DFT results

According to DFT-r2SCAN, manganese at the coincidence-lattice interface of molybdenum (110) with the titanium-terminated (111) face of TiN (site of lowest segregation energy, one solute atom per 0.98 nm², near-coincidence match of 14:13 surface cells, in-plane rotation 0.8°, misfit accommodated by straining TiN 0.2% and -2.7%) (remark: an idealized interface, with no sites tried inside the TiN) has a shortest Mn-Mo distance from the solute of 2.70 Å, a shortest Mn-Ti distance from the solute of 2.73 Å, a shortest Mn-N distance from the solute of 3.57 Å, a Bader charge of the Mn solute of -0.06 e, a Hirshfeld magnetic moment of the Mn solute of 3.34 μB and a Voronoi volume of the Mn solute of 16.3 Å³.